Task: estimate the DFT (PBEsol) result for BeO2 (space group Pa-3) (remark: without LO-TO splitting).
Answer: highest optical phonon frequency at Γ 939 1/cm